- splitting of SiFCH₃* into co-products CH₃* and SiF* on the (111) face of platinum: rev-vdW-DF2 C-Si distance in the transition state (breaking bond) 2.15 Å, magnitude of the transition state's imaginary frequency (rigid slab) 156 cm-1, net Bader charge on the adsorbate in the transition state 1.22 e, zero-point correction to the forward barrier -0.02 eV